DFT results

* GaBiS2 [P-1]: OFR2 (remark: doubtful) density of states within about 0.4 eV of the Fermi level 0.122 states/eV per atom
* NaPd3Ge2 [Imma]: HSE density of states within about 0.4 eV of the Fermi level 0.176 states/eV per atom
* Ca2RhPt3Si4 [C222], As_Si center (site 3 of 3), 1 in every 12 substituted: r2SCAN+rVV10 density of states within about 0.4 eV of the Fermi level 0.365 states/eV per atom
* V7Ge [I4/mmm]: OFR2 density of states within about 0.4 eV of the Fermi level 1.226 states/eV per atom
* La3BiO [R-3m], W_Bi center, 1 in every 7 substituted: r2SCAN+rVV10 density of states within about 0.4 eV of the Fermi level 0.868 states/eV per atom
* RhCo8S8 [I4/mmm], Sn_Co center, 1 in every 16 substituted: OFR2 density of states within about 0.4 eV of the Fermi level 0.556 states/eV per atom
* InCuGa2O4 [C2/m], neutral In vacancy, 32-atom cell: r²SCAN density of states within about 0.4 eV of the Fermi level 0.095 states/eV per atom
* TaNb2MoC2 [P3m1]: r2SCAN+rVV10 density of states within about 0.4 eV of the Fermi level 0.354 states/eV per atom